Computed values

With HISS, we obtain for interstitial C near the interface of SiO2 on the polar faces of 4H-SiC (d = 0.5 Å on the 4H-SiC side of interface 1 with SiO2, Si face (0001), bonding 2C+1Si (q = +2), 1C+3Si (q = -2)) (remark: one site in one model; a lower state of another sort isn't counted; the same calculation in HSE06 missed its lab check) a (0/-1) charge transition level above the VBM of 4H-SiC of 2.83 eV. With LDA, we obtain for rock salt-type AlN:Mg,Ta (25% Mg, 12.5% Ta, relative to all cations) (cell and ions relaxed to zero stress, single Al30Mg12Ta6N48 SQS cell) (remark: the same calculation in r2SCAN+rVV10 missed its lab check) an energy relative to the wurtzite phase of 8.8 meV per formula unit.